DFT results

- Ba2Ag3P (space group Pmm2): r²SCAN+rVV10 (remark: doubtful: it includes the strain energy of another functional's geometry) formation energy -0.51 eV/atom